Calculated properties

compound  space group  system  theory  remark  (-1/-2) defect level above the top of the valence band [eV]  (-1/-2) defect level below the bottom of the conduction band [eV]
ordered MgSn0.5Si0.5As2  I-4, No. 82  antisite magnesium on the tin sublattice (Mg_{Sn})  HSE  further charges may be stable  0.69  1.20